Simulation summary

Formula  Space group  System  Method  Remark  Result
Se  P3_121  neutral oxygen in an interstitial position, supercell size: 27 atoms, reference: pure elements  SevenNet-l3i5+D3(BJ) (machine-learned potential)  -  formation energy -0.09 eV
(010)-oriented Nb3Ru4Ta surface  Cmmm  d_slab = 18.0 Å  PBE  -  surface energy 2.82 J/m²
(100)-oriented Li2Mg surface  Cmcm  d_slab = 7.3 Å  PBEsol  doubtful  density of states within about 0.4 eV of the Fermi level 0.586 states/eV per atom
B3Nb2V  I4/mmm  -  PET-OMat-S (machine-learned potential)  -  volume 11.6 Å³ per atom
HfTaTe4  P2/m  -  rev-vdW-DF2  doubtful  density of states within about 0.2 eV of the Fermi level 0.536 states/eV per atom
Ga2In3P3Sb2  Cm  neutral phosphorus on the gallium site (site 2 of 2), 30-atom supercell  revPBE  -  calculated gap between filled and empty levels 0.000 eV
HfTiS4  P3m1  -  r2SCAN+D3(BJ)  -  lattice constant a 3.529 Å; lattice constant c 11.69 Å
(100)-oriented Al4AuCu surface  I422  d_slab = 12.3 Å  PBEsol  -  density of states within about 0.2 eV of the Fermi level 0.376 states/eV per atom